Computed values

HgCr2O4 (space group I41/amd) (-3% biaxial strain in the (100) plane, other dimensions held) was studied in DFT-LDA, where its net magnetic moment equals 0.00 μB per atom.
Cr5NiTe8 (space group P2/m) was studied in HSE06 hybrid DFT (remark: doubtful), where its net magnetic moment equals 1.01 μB per atom.
Within HSE06 hybrid DFT, Ru3CoAgAl4 (space group Fmm2) is found to have a net magnetic moment of 0.33 μB per atom.
DyPdAl2 (space group Cmcm) was studied in DFT (PBEsol), where its net magnetic moment equals 1.23 μB per atom.
TbPtC2 (space group Amm2) (+2% uniaxial strain along [100]) was studied in HSE06 hybrid DFT, where its net magnetic moment equals 1.53 μB per atom.
Zn4CoIr7 (space group C2) was studied in WC, where its net magnetic moment equals 0.18 μB per atom.
Ti2CrN (space group R3m) was studied in optPBE-vdW, where its net magnetic moment equals 0.54 μB per atom.
ScIrCoSi (space group F-43m) was studied in r2SCAN+rVV10, where its net magnetic moment equals 0.25 μB per atom.
GdNiP2 (space group P4/nmm) was studied in DFT (PBEsol), where its net magnetic moment equals 1.76 μB per atom.
Within optPBE-vdW, Fe3Pt2Pd5 (space group P4/mmm) is found to have a net magnetic moment of 1.09 μB per atom.
Within r2SCAN meta-GGA, C12H16Cl2CuN4O8 (space group P-1) is found to have a net magnetic moment of 0.00 μB per atom.
Within DFT-LDA, SrMn2Te3 (space group P-3m1) (remark: not the ground state) is found to have a net magnetic moment of 1.63 μB per atom.